DFT results

At the DFT (PBEsol) level, the C adatom on the (110) surface of tungsten (Im-3m) (C adsorbed at the step of unreconstructed vicinal (5 4 -1), binding to 1 W at the edge, 1 on the terrace and 2 at the foot of the step, 11.6 Å wide terraces, one C every 8.2 Å along the [1-11] step direction) (remark: converged only to about 0.04 eV) shows a work-function shift Δφ with respect to the clean surface of 0.06 eV.